Calculated properties

Compound & System & Functional & Remark & Breaking C-O bond distance at the TS [Å] & TS imaginary mode frequency with a frozen slab (absolute value) [cm⁻¹] & q$_{Bader}$(ads) at the TS [e] & Zero-point energy correction to the forward activation energy [eV] \\
\hline
HCO(a) → CH(a) + O(a) on IrAl(110)-Al/Ir & - & rev-vdW-DF2 & - & 1.81 & 472 & -1.33 & -0.07 \\
the reaction CH3O* → CH3* + O* on Si-terminated C49-TiSi2(021) (axes a < c < b) & - & rev-vdW-DF2 & - & 2.01 & 488 & -1.12 & -0.12 \\
elementary step CH$_{3}$O* + * → CH$_{3}$* + O* on Mo(110) & - & rev-vdW-DF2 & a stray imaginary mode, so a lower structure may lie near & 2.02 & 514 & -0.86 & -0.14 \\
CO(ads) → C(ads) + O(ads) on Rh(111) covered with 4.0 C atoms nm⁻² & 1.01 nm² surface supercell & rev-vdW-DF2 & the layer rearranges into a higher form than its reference, and a lower one may exist & 1.92 & 427 & -0.82 & -0.08 \\
CH$_{2}$CH(O)CH$_{2}$NC(ads) → CH$_{2}$CHCH$_{2}$NC(ads) + O(ads) on Ni-terminated δ-Ni$_{2}$Si(100) (axes b < a < c) & - & rev-vdW-DF2 & - & 1.93 & 432 & -1.28 & -0.06 \\
elementary step CCO* + * → C2* + O* on Ir(111) & - & rev-vdW-DF2 & - & 1.88 & 459 & -1.16 & -0.10 \\
reaction CHOH* → CH* + OH* on Al-terminated γ-TiAl(110) & - & rev-vdW-DF2 & - & 1.71 & 290 & -1.87 & -0.03 \\
fragmentation of adsorbed CH$_{2}$OH into CH$_{2}$ and OH adspecies on Si-terminated NbSi$_{2}$(10$\bar{1}$2) & - & rev-vdW-DF2 & - & 1.79 & 322 & -0.77 & -0.08 \\
CO* → C* + O* on Co(0001) & - & rev-vdW-DF2 & - & 1.80 & 549 & -1.17 & -0.04 \\
the reaction CH2OH* → CH2* + OH* on W(110) & - & rev-vdW-DF2 & - & 1.86 & 407 & -0.77 & -0.08 \\
CH$_{3}$CO(a) → CH$_{3}$C(a) + O(a) on NiSi(111)-Ni/Si & - & rev-vdW-DF2 & - & 1.98 & 314 & -2.10 & -0.05 \\
reaction CO* → C* + O* on N-terminated ε-TaN(10-11) & - & rev-vdW-DF2 & - & 2.11 & 286 & -1.87 & -0.04 \\
reaction COH* → OH* + C* on Mo/Si-terminated tetragonal MoSi2(110) & - & rev-vdW-DF2 & - & 1.97 & 366 & -2.17 & -0.06 \\
the reaction CH3C(N)NC(CH2)O* → CH3C(N)NCCH2* + O* on Cu(111) & - & rev-vdW-DF2 & - & 2.08 & 269 & -1.43 & -0.09 \\
fragmentation of surface-bound CH$_{2}$OH into surface-bound CH$_{2}$ and OH on the (001) face of beta-Mo$_{2}$N terminated by molybdenum and nitrogen & - & rev-vdW-DF2 & - & 1.90 & 409 & -0.70 & -0.08 \\
the reaction COH* → OH* + C* on Al/Ni-terminated NiAl(110) & - & rev-vdW-DF2 & - & 1.81 & 252 & -1.81 & -0.03 \\
COOH* → CO* + OH* on Ru(0001) & - & rev-vdW-DF2 & - & 1.69 & 287 & -0.49 & -0.08 \\
reaction CH3CH(CH3)NCH(O)CHNCH(CH3)CH3* → iPr-dad* + O* on Ni(111) & iPr-dad: 1,4-diisopropyl-1,4-diazabutadiene & rev-vdW-DF2 & - & 1.73 & 385 & -1.27 & -0.05 \\
the reaction acac* → CH3CCHC(CH3)O* + O* on Al-terminated RuAl(100) & acac: acetylacetonate & rev-vdW-DF2 & - & 1.93 & 271 & -2.58 & -0.06 \\
CH$_{3}$C(O)CHC(CH$_{2}$)O(a) → CH$_{3}$C(O)CHCCH$_{2}$(a) + O(a) on the Si-terminated (111) face of NiSi$_{2}$ & - & rev-vdW-DF2 & the surface itself rearranges & 2.19 & 195 & -2.86 & -0.05 \\
CO* dissociation to C* and O* on the Al/Rh termination of RhAl(110) & - & rev-vdW-DF2 & - & 1.78 & 474 & -1.51 & -0.08 \\
CH$_{3}$C(O)CHC(CH$_{2}$)O(a) → CH$_{3}$C(O)CHCCH$_{2}$(a) + O(a) on Al$_{3}$Sc(111)-Al/Sc & - & rev-vdW-DF2 & - & 1.75 & 276 & -3.22 & -0.07 \\
CH$_{3}$CH(CH$_{3}$)O(a) → CH$_{3}$CHCH$_{3}$(a) + O(a) on the Al-terminated (110) face of Al$_{3}$Ti & - & rev-vdW-DF2 & the barrier may be too low, as DFT didn't follow the whole path & 2.17 & 197 & -1.34 & -0.13 \\
reaction COOH* → CO* + OH* on Si-terminated PtSi(011) (axes b < a < c) & - & rev-vdW-DF2 & - & 1.55 & 224 & -0.81 & -0.06 \\